Crystal; Case; Method; Remark; Result
Si dangling bond (backed by three Si) with added S near the interface of SiO2 on Si0.75Ge0.25(001) strained to Si; distance from interface 2 into the Si0.75Ge0.25: 0.8 Å; HISS; "one site in one model; the site was built around H, so may be tight; a lower structure may be missing; the passivant also bonds to other atoms; the defect moves or rebonds away from this site; not checked against measurements"; "binding energy (positive if bound) relative to a free S atom (charge +1 before and after) 4.45 eV; binding energy (positive if bound) relative to a free S atom (Fermi level at the VBM of Si0.75Ge0.25) 4.21 eV"
an O vacancy with added S near the interface of amorphous SiO2 on amorphous InGaZnO4; 0.8 Å into the amorphous InGaZnO4 from interface 1; r2SCAN; "one site in one model; a lower structure may be missing; the passivant doesn't stay bonded at the defect; includes a wider rearrangement of the stack; an unsure charge correction; its depth differs with its charge; not checked against measurements"; "binding energy (positive if bound) relative to a free S atom (Fermi level at the VBM of amorphous InGaZnO4) 7.86 eV; binding energy (positive if bound) relative to a free S atom (Fermi level at mid-gap of amorphous InGaZnO4) 4.84 eV"